Calculated properties

| compound | symmetry | theory | remark | ΔH_mix relative to SiC (P63mc) and SiGe (P63mc) [meV per atom] |
|---|---|---|---|---|
| Si4GeC3 | P3m1 | DFT (LDA) | doubtful: the cell and its end members may not have kept one structure | 245.3 |
| Si2GeC | P3m1 | DFT (LDA) | doubtful: the cell and its end members may not have kept one structure | 466.1 |